S at the coincidence interface of Ir(111) with TiN(001), one solute atom per 1.02 nm², matched at 16:11 surface cells, rotated by 4.3°, TiN strained by 3.6% and 0.3%
functional: r²SCAN
remark: not checked against measurements; an idealized interface, with no sites tried inside the TiN
free-surface segregation energy from a substitutional site in bulk Ir (negative if bound) (solute on the Ir fracture surface): -5.05 eV

Zn at the Ir Σ11 (113) symmetric tilt GB with [1-10] tilt axis (fcc), one solute per 0.86 nm² of boundary area
functional: r²SCAN
remark: not checked against measurements
free-surface segregation energy from a substitutional site in bulk Ir (negative if bound) (solute at its most stable site on either fracture surface): -1.25 eV

P at the Ir/β-Si3N4 coincidence phase boundary, (111) plane of Ir against (0001) plane of β-Si3N4, Γ = 1/1.60 atoms/nm², 25:3 interface supercell, twisted by 30°, Si3N4 lattice strained 3.2% and 3.2%
functional: r²SCAN
remark: not checked against measurements; an idealized interface, with no sites tried inside the Si3N4; includes a transfer of charge that parted faces wouldn't have
free-surface segregation energy from a substitutional site in bulk Ir (negative if bound) (solute on the Si3N4 fracture surface): -1.21 eV